h-BN in P63/mmc, C on B's site next to interstitial H, at the measured lattice, charge +1, spin 1/2, about C3v symmetry, nucleus: C with 1 H at 1.20 Å and 3 N at 1.43 Å, part of the defect, 1.2 Å from the atom with the most spin by DD-PBE0 on HSE06 geometries (remark: this charge is never the stable one) => carbon-13 contact hyperfine coupling -5.21 MHz, dipolar ¹³C hyperfine coupling constant T (A∥ = a<sub>iso</sub> + 2T) 15.3 MHz, net unpaired spin inside the atomic Voronoi polyhedron 0.047 electrons
amorphous Ga-Zn oxide (Ga:Zn = 1:5), O atom (neighbours Zn at 1.89 Å (which has 4 O), Zn at 1.89 Å (4 O), Zn at 1.94 Å (4 O); 2.55 Å from the defect) at interstitial H (charge -1; as H on metal; nearest metals Zn at 1.6 Å, Zn at 1.7 Å, Zn at 2.4 Å, Zn at 2.4 Å and Zn at 3.0 Å) by r2SCAN ΔSCF (remark: not checked against measurements; a learned potential made the glass; usually not the lowest form at this charge; without the cell's charged background, about 0.2 eV higher per unit of positive charge) => O 1s BE shift vs. mean O BE of the defect-free film -1.03 eV
α-gallium(III) nitride, B<sub>Ga</sub>–V<sub>N</sub> complex, charge +3, Cs symmetry, local vibrational mode: the 7th highest of 9, in a phonon gap by r2SCAN (remark: its lab check passed, but had no case like this) => isotopic shift Δν in the harmonic approximation (¹⁰B relative to ¹¹B at the B atom of the defect) 3.3 cm-1
monoclinic ZrO2 in P21/c, C on O's site next to Ti on Zr's site, charge +1, spin 1/2, on the O site with 3 Zr at a mean 2.09 Å, about C1 symmetry, nucleus: Zr with 6 O at 2.04 to 2.28 Å and 1 C at 2.69 Å, 2.69 Å from the atom with the most spin by HSE06 (remark: hardly checked against measurements for such a metal; this charge is never the stable one; the isotropic part is numerically unsure by about 3 MHz; the isotropic part lacks core polarization) => ⁹¹Zr hyperfine interaction tensor eigenvalue closest to zero -5.88 MHz, A(⁹¹Zr) principal value (middle in magnitude) -6.23 MHz, largest-magnitude principal value of the ⁹¹Zr hyperfine tensor -12.5 MHz
the gas-phase ligand exchange ZrF4 + Al(N(CH3)2)3 → Zr(N(CH3)2)F3 + Al(N(CH3)2)2F by collision theory for hard spheres 5 Å across (remark: not checked against measurements; no saddle was found, and the real rate may be far lower; the pair may be trapped as a complex) => log10 of the upper-bound bimolecular rate constant in cm³/(molecule·s) at 100 °C (high-pressure limit) -9.6, log10 of the upper-bound bimolecular rate constant in cm³/(molecule·s) at 200 °C (high-pressure limit) -9.6, log10 of the upper-bound bimolecular rate constant in cm³/(molecule·s) at 300 °C (high-pressure limit) -9.5, log10 of the upper-bound bimolecular rate constant in cm³/(molecule·s) at 400 °C (high-pressure limit) -9.5
the gas-phase protolysis Al(CH3)2Cl + CH3CH(CH3)OH → Al(CH3CH(CH3)O)(CH3)Cl + CH4 by transition-state theory with Eckart tunneling on ωB97M-V//ωB97X-D3(BJ) (remark: this method missed its lab check on rates; overstated, as the saddle lies below the reactants) => log10 of the fraction of collisions leading to reaction at 100 °C (high-pressure limit) -3.1, log10 of the fraction of collisions leading to reaction at 200 °C (high-pressure limit) -3.8, log10 of the fraction of collisions leading to reaction at 300 °C (high-pressure limit) -4.2, log10 of the fraction of collisions leading to reaction at 400 °C (high-pressure limit) -4.5
IGZO, O recoil, layered structure with Ga/Zn ordering, lattice parameters b < a < c, bonded to 2 Ga and 2 Zn, 182-atom cell, 0 K, knock-on direction [-0.03 -1 -0.16], 44° away from the nearest bond direction, path passing 0.7 Å from the Ga atom 3.9 Å ahead by r2SCAN molecular dynamics => peak kinetic energy of the most energetic secondary recoil for a primary recoil of 11.9 eV 1.3 eV, peak kinetic energy of the most energetic secondary recoil for a primary recoil of 14.3 eV 1.4 eV
gaseous MnCp(CO)(SMe2), name: carbonyl(cyclopentadienyl)(dimethyl sulfide)manganese by ωB97M-V//ωB97X-D3(BJ) => change in electronic energy from triplet to quintet 0.29 eV
gold in Fm-3m, H interstitial at the (111) coherent twin boundary by RPBE on rescaled r2SCAN geometries (VASP) (remark: not checked against measurements) => defect–fault interaction energy at the energetically preferred fault site, negative if attractive -0.025 eV
tantalum mononitride in Fm-3m, brittle cleavage parallel to the (110) crystallographic plane, cleavage plane bisecting an atomic layer, N and Ta terminations on the two sides by RPBE on rescaled r2SCAN geometries (remark: not checked against measurements; in r2SCAN the structure is unstable, or nearly so, even before it's strained; may depend on the slab's thickness; the clean faces are a reconstruction, which may need heat to form; the slab may have begun to change phase, so it may depend on the thickness; the slab has begun to turn into another phase) => work of cleavage into two relaxed (1×1) surfaces 1.598 J m⁻²
amorphous multicomponent oxide with In, Ga and Zn cations in a mole ratio of 2:1:1, hydroxyl's O at interstitial H (charge +1) by r2SCAN with a full core hole (remark: such values missed their lab check; a learned potential made the glass; some sites aren't minima in HSE06; some sites include a lasting rearrangement of the glass) => O K-edge absorption onset shift relative to the same atom without the defect, maximum over 33 sites 2.58 eV, 1σ(ΔE<sub>onset</sub>) for O K-edge absorption over 33 sites 0.30 eV, O K-edge XAS onset shift vs. the same atom without the defect (mean of the 7 sites with 2 In and 1 Zn nearest neighbors) 1.66 eV, average defect-induced shift in the absorption onset of the O K edge, same atom with and without the defect, for the 8 absorbing sites bonded to 3 In 2.04 eV, averaged shift in the absorption threshold energy of the O K edge relative to the same atom without the defect, 4 sites bonded to 1 In, 1 Ga and 1 Zn 1.89 eV, O K-edge XAS onset shift vs. the same atom without the defect (mean of the 3 sites with 1 In and 2 Zn nearest neighbors) 1.79 eV
CH<sub>2</sub>C(O)CHC(CH<sub>2</sub>)O* + O* -> CH<sub>2</sub>C(O)CHC(CH)O* + OH* on Ir (100) by optB88-vdW//rev-vdW-DF2 (remark: the same calculation in rev-vdW-DF2 missed its lab check) => activation barrier with respect to the separately adsorbed reactants 1.18 eV
monoclinic HfO2 in P21/c, Ba on Hf's site next to S on O's site, charge +4, at a 3-fold site of O, C1 symmetry by PBEsol at r2SCAN's lattice => ⟨d(S–O)⟩ over 3 O neighbors of the defect S 1.566 Å
quartz (silicon dioxide) in P3<sub>2</sub>21, Re<sub>Si</sub>, charge 0, spin 1/2, about C2 symmetry, nucleus: O with 2 Si at 1.61 Å, 3.89 Å from the atom with the most spin, mean of 2 alike by r2SCAN on HSE06 geometries (remark: in a test radical the isotropic part was over 25% off the all-electron value) => isotropic part of the ¹⁷O hyperfine tensor -0.54 MHz, anisotropic part b of the ¹⁷O hyperfine interaction (A∥ = a<sub>iso</sub> + 2b) -0.31 MHz
clean GaAs(110) slab, surface As atom (bonded to 3 Ga, and to Si of the adsorbate; 0.3 Å below the adsorbate-free surface's top heavy atom) beside the adsorbed product of the step Si2Cl6 → SiCl3* + SiCl3* (SiCl3 = trichlorosilyl), adsorbed at an areal density of 0.74/nm² by r2SCAN+rVV10 (remark: the product may have lower forms) => shortest As-Ga bond distance 2.48 Å, As-Ga bond length (max) 2.58 Å, arsenic–silicon bond distance to the adsorbate 2.33 Å
Ca and Sn co-doped wurtzite AlN (12.5% and 12.5% of cation sites, respectively), 0 GPa, Al<sub>36</sub>Ca<sub>6</sub>Sn<sub>6</sub>N<sub>48</sub> quasirandom supercell, single configuration by HSE06 on r2SCAN+rVV10 geometries (remark: this method missed its lab check) => calculated bandgap energy (counting any defect levels) 2.32 eV